α-cristobalite SiO2(101) with 4.9 single silanols per nm², reaction O-H* + Ta(NtBu)(NEtMe)3 → O-Ta(NtBu)(NEtMe)2* + HNEtMe (first ligand exchange), 1.63 nm² cell; HSE06-D3(BJ)//r2SCAN+rVV10; theoretical thin-slab band gap with surface states for the starting surface: 7.76 eV; position of the slab's highest filled level on the vacuum scale prior to the reaction step: -9.20 eV; slab LUMO energy relative to vacuum before the reaction step: -1.44 eV; theoretical band gap of the thin slab after the reaction step (surface states included, any gas-phase product removed): 5.22 eV; slab HOMO energy vs. vacuum after reaction (any gas-phase product removed): -6.13 eV; post-reaction slab LUMO (vs. vacuum, any volatile product removed): -0.91 eV